Computed values

1. amorphous InGaZnO4, O atom (neighbours Ga at 1.90 Å (which has 4 O), Zn at 2.14 Å (4 O), In at 2.18 Å (4 O), Zn at 2.22 Å (4 O); 2.51 Å from the defect) at an O vacancy (charge +2; the missing O was bonded to 1 Ga and 3 Zn; nearest metals Zn at 2.1 Å, Zn at 2.1 Å, Ga at 2.1 Å, Zn at 2.3 Å and Ga at 3.1 Å), 1 eV broadening, energy scale calibrated to ZnO's measured peak: r2SCAN with half a core hole (remark: such values missed their lab check; a learned potential made the glass) oxygen K-edge XAS onset (0.25 Mb cross-section threshold) 531.71 eV, center of gravity of the O K-edge absorption from 528 to 548 eV 538.24 eV, energy position of peak 1 of 3 in the O K-edge X-ray absorption near-edge structure 534.4 eV, energy position of oxygen K-edge XANES peak 2 of 3 536.4 eV, hν at O K-edge XAS peak 3 of 3 542.9 eV